Calculated properties

According to DFT (r2SCAN), RbFeSiO4 (space group Cm, #8) has a formation enthalpy of -2.39 eV per atom. According to DFT (r2SCAN), YMnZr2N4 (yttrium manganese zirconium nitride) (space group R3m, #160) has a formation enthalpy of -1.61 eV per atom. At the DFT-PBEsol level, Mn2Ga2Sn3Si2 (manganese gallium tin silicide) (space group I4/mmm, #139) shows a formation enthalpy of -0.18 eV per atom. At the DFT (r2SCAN) level, P2ON2F2 (space group Fdd2, #43) shows a formation enthalpy of -1.63 eV per atom. According to r²SCAN+rVV10, chalcopyrite ZnSiAs2 (space group I-42d) has a formation enthalpy of -0.27 eV per atom. When it is measured, the formation enthalpy is -92.9 kJ/mol. At the DFT (r2SCAN) level, Na3Cd4VS8 (space group P-4) shows a formation enthalpy of -0.94 eV per atom. According to DFT-PBEsol, CoBe3O (cobalt beryllium oxide) (space group P-4m2, #115) has a formation enthalpy of -1.18 eV per atom. According to DFT (r2SCAN), YCoCH (space group P42/mmc, #131) has a formation enthalpy of -0.35 eV per atom. At the r²SCAN+rVV10 level, Sr3RuSb3 (space group P1) shows a formation enthalpy of -0.93 eV per atom. According to r²SCAN+U, MoReO6 (space group P4/nmm) has a formation enthalpy of -1.87 eV per atom. At the DFT (r2SCAN) level, Sc2Mg3Co3 (space group P4/mmm) shows a formation enthalpy of -0.08 eV per atom. According to r²SCANh, Lu2MgTaO5N (space group Pc, #7) has a formation enthalpy of -3.15 eV per atom.